With HSE06+BSE, we obtain for CsBrF₂ [Pnnm, orthorhombic] (at p = 4 GPa) an E_b^exc of the direct-exciton ground state of 3.111 eV and a spectral position of the lowest-energy bright exciton of 3.743 eV. Calculations on TiNH [F4̄3m, cubic] (+4.5% shear deformation between [001] and [110]) with HSE (remark: without LO-TO splitting) yield an ω_max(Γ) of 1263 cm-1. Calculations on PbIn₄Ge₃Te₄ [Cm, monoclinic] with r²SCAN+rVV10 yield a volume per atom of 32.7 Å³ per atom. With optB88-vdW, we obtain for Sn₂Pb₂SeSTe₂ [P2/m, monoclinic] a maximum phonon frequency at Γ (simulation cell) of 170.9 cm-1. Calculations on AlGa₃InSb₅ [R3m, rhombohedral] (+2% biaxial strain parallel to (0001)) with PET-OMat-S (machine-learned potential) yield a strain energy per atom of 6.957 meV/atom and an avg. in-plane stress (+ = tension) of 1.744 GPa. Calculations on HfCuSi2 [P4/nmm] (-1.2% biaxial strain in the (001) plane) with PET-OMat-S (machine-learned potential) yield a strain energy per atom of 3.778 meV/atom and an avg. in-plane stress (+ = tension) of -3.220 GPa. With LC-ωPBE+SOC, we obtain for TiHfN₂S [I4mm, tetragonal] (+1% equibiaxial strain in (001), other strain components zero) (remark: without LO-TO splitting) an ω_max(Γ) of 690 cm-1. With HSE, we obtain for Zr₂Hf₂O [P3̄m1, trigonal] (remark: without LO-TO splitting) an ω_max(Γ) of 429 cm-1.